DFT results

CaTa2O6 [P4/mmm] by DFT-PBEsol → calculated Eg (direct) 2.697 eV
Hf2VIrO8 [Cmm2], on the lattice of Hf2NbIrO8 by PBEsol+DMFT → largest persistent d-electron local moment in the paramagnet 0.138 Bohr magnetons, largest instantaneous d-electron local moment 1.540 Bohr magnetons
La6P2Se3S [C2] by DFT (LDA) → density of states N(E) averaged over approximately EF ± 0.4 eV 0.492 states/eV per atom
SrAg2AlGe [Imm2, #44] by optB88-vdW → density of states N(E) averaged over approximately EF ± 0.2 eV 0.396 states/eV per atom
YSc2Al6 [P6/mmm, #191] by DFT-PBEsol → calculated band gap 0.00 eV
ordered Cs0.5Rb0.5AuO2 [Amm2, #38] by DD-r2SCANH → calculated band gap 4.85 eV
Co4PtNi [P6/mmm, #191] by DFT-PBEsol → density of states N(E) averaged over approximately EF ± 0.2 eV 1.080 states/eV per atom, spin polarisation in the vicinity of the Fermi level -74.12 %, Voigt–Reuss–Hill shear modulus 86.97 GPa, modulus of elasticity (Hill average) 232.7 GPa, elastic stiffness constant C11 421.4 GPa, elastic stiffness constant C12 164.2 GPa
TiSi3C4 [Amm2, #38] by DFT (LDA) (remark: doubtful: it includes the strain energy of another functional's geometry) → ΔHf -0.13 eV/atom
C2BrNO [P-1, #2], under 3 GPa pressure by DFT (LDA) → atomic volume 14.3 Å3/atom
MgLaPt2P2 [P-3m1, #164] by HSEsol → calculated band gap 0.00 eV
Li2ScBO4 [I-4, #82] by HSE06+BSE → binding energy of the first direct exciton 1.846 eV, first bright exciton energy EX 5.840 eV, n at 589 nm including e–h interaction 1.863
NbOsSb [F-43m] by DFT-PBEsol → bulk elastic modulus 198 GPa
CuInSiS4 [I-4, #82], biaxially strained by +0.5% in the (001) plane by r2SCAN+D4 → E(ε) − E(0) 0.147 meV/atom, average in-plane stress (tensile positive) 0.218 GPa
AuRhO2 [R-3m, #166] by DFT-PBEsol (remark: doubtful: two programs disagree under PBEsol) → calculated band gap 0.31 eV
ZrNbC2 [R-3m, #166] by PET-OMat-S (machine-learned potential) → atomic volume 12.2 Å3/atom
CuPt-ordered Ga0.5Al0.5As [R3m, #160], under 1.5 GPa pressure by DFT-PBEsol (remark: without LO-TO splitting) → ω_max(Γ) 367 cm-1
IrPt [P4/nmm, #129] by DFT-r2SCAN (remark: without LO-TO splitting) → ω_max(Γ) 205 cm-1
BaMgAu2Ga [I-4m2] by DFT (LDA) → atomic volume 22.5 Å3/atom
Ba2Cu2Cd2S5 [C2/m, #12] by PET-OMAD-S+D3(BJ) (machine-learned potential) → Voigt–Reuss–Hill shear modulus 24.04 GPa, modulus of elasticity (Hill average) 61.29 GPa, Poisson's ratio (Hill) 0.275, longitudinal sound velocity vl (polycrystalline) 3.711 km/s, transverse sound velocity vt of the polycrystalline aggregate 2.068 km/s, θD from elastic constants 248.0 K
YAlCO [R-3m, #166] by SOGGA → atomic volume 13.1 Å3/atom
KIrS2 [P-3m1] by PBEsol0 (remark: without LO-TO splitting) → ω_max(Γ) 359 cm-1
Ga4AlP5 [Imm2] by DFT-PBEsol → hole effective mass mh* harmonically averaged over directions 0.234 mₑ, Voigt–Reuss–Hill shear modulus 51.37 GPa, modulus of elasticity (Hill average) 128.3 GPa, Poisson's ratio (Hill) 0.249, empirically predicted hardness HV 7.756 GPa
L21 NbRu2Al, -0.8% axial strain in the [001] direction by rMS-RPBEl → density of states N(E) averaged over approximately EF ± 0.2 eV 0.054 states/eV per atom, E(ε) − E(0) 1.127 meV/atom, uniaxial stress (tension positive) -2.900 GPa
CdO [R3m], +2% uniaxial strain along [0001] by DFT (LDA) → E(ε) − E(0) 1.087 meV/atom, uniaxial stress (tension positive) 1.153 GPa
V2NbFe [Fm-3m, #225] by DFT-HSE06 → elastic stiffness constant C44 33.87 GPa, Poisson's ratio (Hill) 0.372, longitudinal sound velocity vl (polycrystalline) 6.118 km/s, transverse sound velocity vt of the polycrystalline aggregate 2.762 km/s, θD from elastic constants 392.9 K
B7N6As [R3m, #160] by PET-OMat-S (machine-learned potential) → lowest zone-centre optic mode frequency (negative when imaginary) 79.83 cm-1
SrMgZnN2 [I4mm, #107] by DFT-PBEsol → density of states N(E) averaged over approximately EF ± 0.2 eV 0.036 states/eV per atom
V2WB6 [R-3m, #166] by DFT-HSE06 → elastic stiffness constant C33 562.5 GPa, elastic stiffness constant C44 214.6 GPa, Poisson's ratio (Hill) 0.208, longitudinal sound velocity vl (polycrystalline) 8.931 km/s, transverse sound velocity vt of the polycrystalline aggregate 5.421 km/s, θD from elastic constants 891.6 K
ordered BeMgSe0.5Te1.5 [R3m, #160] by MS1 → atomic volume 26.3 Å3/atom
wurtz-stannite Ag2CdSiS4, biaxially strained by +1.6% in the (010) plane by PBEsol+D3 → atomic volume 21.2 Å3/atom
TaGe2 [P4/nmm] by DFT-PBEsol → density of states N(E) averaged over approximately EF ± 0.2 eV 0.367 states/eV per atom, direction-averaged Drude plasma frequency 4.257 eV, basal-plane Drude plasma energy ħω_p 4.894 eV, unscreened plasma frequency along c 2.545 eV, direction-averaged ρλ 15.86 10⁻¹⁶ Ω m², ρ0λ within the basal plane 11.91 10⁻¹⁶ Ω m²
PN [P1, #1] by rev-vdW-DF2 (remark: doubtful) → calculated band gap 1.77 eV